| Compound | System | Functional | Remark | log10 of the net turnover frequency in s⁻¹ at 150 °C, neglecting competing reactions | log10 of the net turnover frequency in s⁻¹ at 250 °C, neglecting competing reactions | log10 of the net turnover frequency in s⁻¹ at 350 °C, neglecting competing reactions |
|---|---|---|---|---|---|---|
| a-SiO2 slab with 4.1 surface OH per nm² | reaction O-[C5H13O2Si]* + HfCp(NMe2)3 → O-Hf(C5H5)(NMe2)2* + [C5H13O2Si]NMe2 (HfCp(NMe2)3 = (cyclopentadienyl)tris(dimethylamido)hafnium) at a full inhibitor layer of trimethoxy(propyl)silane (bound by Si(nPr)(OMe)3 + H* → SiC5H13O2* + CH4O; 2.8 per nm²), less one molecule per cell,, supercell area 1.45 nm², p_gas = 10 Pa | transition-state theory on HSE06-D3(BJ)//r2SCAN+rVV10 | not checked against measurements; an unconfirmed saddle; one patch of a glass that a learned potential made; the separated products may be too high; the slab has a lower form; with estimated vibrations | -28.7 | -24.2 | -21.1 |